Calculated properties

r2SCAN+rVV10 predicts that the band of the bend of CH bonded to two C and Hf (mixed with the C-C stretch of CH bonded to two C and Hf; the highest in wavenumber of 6 such; 4 modes per cell) at the reacting site after the step O-H* + HfCp2Cl2 → O-Hf(C5H5)2Cl* + HCl on alpha-cristobalite SiO2 (101) surface carrying 4.9 × 10¹⁴ single silanols/cm² (slab model with a cell area of 1.6 nm²) (remark: not checked against measurements; the product may have lower forms) has an infrared intensity I⊥ (per cell, field perpendicular to the surface plane) of 3.4 km/mol.

DFT (PBEsol) predicts that the band of the umbrella of CH3 bonded to C (one mode per cell) at the reacting site before the step Et* + H* → C2H6 (earlier: C2H6 dissociates at a bond to H) on Ru(0001) with no preadsorbed species (slab model with a cell area of 1.0 nm²) (remark: not checked against measurements) has an infrared intensity I⊥ (per cell, field perpendicular to the surface plane) of 2.1 km/mol.

DFT (PBEsol) predicts that the band of the bend of CH bonded to two C (the 3rd highest in wavenumber of 9 such; 2 modes per cell) at the reacting site after the step Si-H* + SiPh(OMe)3 → Si-SiPh(OMe)2* + MeOH on Si(100)-(2×1), with one H on each dimer atom (1.2 nm² cell) (remark: not checked against measurements; the product may have lower forms; rough, from few k-points) has an IR band intensity per simulation cell (sum over both field directions parallel to the surface) of 10 km/mol.

rev-vdW-DF2 predicts that the band of the Al-O stretch of O bonded to two Al and Hf (one mode per cell) at the reacting site after the step HfCl4 → HfCl3* + Cl* on (0001)-oriented α-Al2O3 with a bare surface (slab model with a cell area of 1.4 nm²) (remark: not checked against measurements; other bonds also changed, which the equation doesn't show; the product may have lower forms; less sure, as it couples to atoms that were held) has an infrared intensity I⊥ (per cell, field perpendicular to the surface plane) of 57 km/mol.